First-principles data

compound; system; theory; net spin on the atom (in its Voronoi cell) [electrons]
monoclinic hafnia; vacant O site complexed with a Ba substitutional on Hf (Va_O–Ba_Hf), charge -3, spin 1/2, on the O site with 3 Hf at a mean 2.08 Å, about C1 symmetry, nucleus: Hf with 6 O at 2.15 to 2.41 Å, with the most spin; DD-PBE0 on HSE06 geometries; 0.392
tetragonal rutile tin dioxide; Zn substitutional on Sn complexed with a Ga substitutional on Sn (Zn_Sn–Ga_Sn), charge -2, spin 1/2, about Cs symmetry, nucleus: Sn with 6 O at 2.01 to 2.09 Å, 4.74 Å from the atom with the most spin; PBEsol on HSE06 geometries; -0.001